Calculations on monoclinic Sn2SSe3 [P2/m] with PET-OMAD-S+D3(BJ) (machine-learned potential) (remark: doubtful: it relaxed to a cell whose proportions differ from the given one's by over 8%) yield a bulk modulus of 44 GPa. Calculations on a neutral Se-on-Te antisite (site 4 of 6) in WMo3Se2Te6 [Cm] (24-atom cell, from the pure elements) with LDA (remark: doubtful: it includes the strain energy of another functional's geometry) yield a defect formation energy of -0.56 eV. With vdW-DF3-opt1, we obtain for Sn substituting for W in WRh3 [P63/mmc] (25% Sn) a density of states within about 0.4 eV of the Fermi level of 0.766 states/eV per atom. Calculations on the (110) face of tetragonal Zr2MnRh [P4/mmm] (11.3 Å thick film) with r2SCAN (remark: doubtful) yield a surface energy of 1.63 J/m². Calculations on Sc3CuZn2CdSi2 [Amm2] with r2SCAN yield a mean distance from Cd to its 12 nearest neighbours of 2.910 Å. Calculations on the (010) surface of AgMnO4 [P21/c] (12.5 Å film) with vdW-DF2 (remark: doubtful: it includes the strain energy of another functional's geometry) yield a surface energy of 0.28 J/m². With optB88-vdW, we obtain for trigonal BaCuO6I [P312] a largest spin moment on one atom of 0.865 μB. Calculations on the (110) face of cubic CaLaPdAu [F-43m] (12.7 Å thick film) with rMS-RPBEl (remark: doubtful) yield a density of states within about 0.2 eV of the Fermi level of 0.725 states/eV per atom. Calculations on a neutral Zn interstitial in Zn3S2Se [P63mc] (48-atom cell) with HSE06 yield a calculated widest gap near the Fermi level of 0.941 eV and a calculated gap between filled and empty levels of 0.750 eV. With PET-OMat-S (machine-learned potential), we obtain for a neutral S vacancy (2-fold site) in monoclinic TlHfS2F [P21/m] (30-atom supercell, elemental reference states) a defect formation energy of 3.58 eV. With PBEsol, we obtain for rhombohedral Mn3Ge2 [R-3m] a volume of 13.0 Å³ per atom. With r2SCAN, we obtain for Si on the As site (next to 3 B and 1 In) in monoclinic InB5P3As3 [Cm] (on 1 of 9 sublattice sites) a density of states within about 0.4 eV of the Fermi level of 0.038 states/eV per atom. With BEEF-vdW, we obtain for C on the B site in hexagonal Ti2TaB6 [P6/mmm] (on 1 of 18 sublattice sites) (remark: doubtful: it includes the strain energy of another functional's geometry) a substitution energy of 2.07 eV. With TM, we obtain for a slab model of the (100) surface of TiNiSi2 (around 11 Å in thickness, indices relative to the ordered structure's axes, outermost Ti exchanged for Ta) a density of states within about 0.2 eV of the Fermi level of 0.656 states/eV per atom. Calculations on the (110) face of orthorhombic Cd3HgS4 [Pmn21] (10.8 Å thick film) with PBEsol yield an ionization potential of 5.88 eV. Calculations on SrTa2Nb2O6 [P4/mmm] with PBEsol+DMFT yield a largest lasting moment of a d shell in the paramagnet of 0.078 μB and a largest instantaneous moment of a d shell of 1.539 μB.